DFT results

Compound; Space group; Functional; Remark; ΔH_mix relative to LiPtSn (F-43m) and MnPtSn (F-43m) [meV per atom]
LiMnPt2Sn2; P-4m2; LDA; doubtful: it includes the strain energy of another functional's geometry; 1.560